Computed values

When Sc2InAl3N6 [P-3m1] is calculated with PET-OMAD-S+D3(BJ) (machine-learned potential), the shear modulus (Hill average) is 155.5 GPa, the Young's modulus (Hill average) is 380.8 GPa, the elastic constant C11 is 453.2 GPa, the elastic constant C12 is 135.7 GPa, the elastic constant C13 is 96.46 GPa and the elastic constant C33 is 508.2 GPa.
We ran N12-SX on ordered BaS0.5Se0.5 [R-3m] (-1.6% strain applied along the [0001] axis) and found that its calculated band gap is 3.05 eV.